Calculated properties

tetragonal SrPdRhGe2 (#119)
functional: GGA-PBEsol
density of states within about 0.4 eV of the Fermi level: 0.604 states/eV per atom

orthorhombic HfSnTe4 (#36)
functional: HSE06+D3(BJ)
calculated widest gap near the Fermi level: 0.633 eV
calculated gap between filled and empty levels: 0.633 eV

orthorhombic ordered Ge0.75Si0.25 (#26), Al on the Ge site (site 3 of 3), substituted fraction x = 1/24
functional: vdW-DF-cx
remark: doubtful: it includes the strain energy of another functional's geometry
substitution energy: 0.39 eV

rhombohedral PuB2C (#166)
functional: GGA-PBEsol
energy of formation: -0.48 eV/atom

tetragonal LaCoIrGe2(100) (#119), 4.1 Å thin film
functional: PET-OMat-S (machine-learned potential)
surface energy: 1.20 J/m2

alpha-Zn3V2O8, Sn on the vanadium site, substituted fraction x = 1/4
functional: r²SCAN
lattice constant a: 6.064 Å
lattice constant b: 11.67 Å
lattice constant c: 8.341 Å
mean distance from the doped site to its 4 nearest neighbours: 1.964 Å
change in volume per atom: 2.537 %

orthorhombic ordered In0.5Ga0.5S0.5Se0.5 (#31), neutral Ga-on-In antisite, supercell of 32 atoms
functional: HSE03
calculated widest gap near the Fermi level: 1.750 eV
calculated gap between filled and empty levels: 1.750 eV

rhombohedral HfTeH2(11-20) (#160), 8.9 Å thin film
functional: HSE
ionization energy: 5.16 eV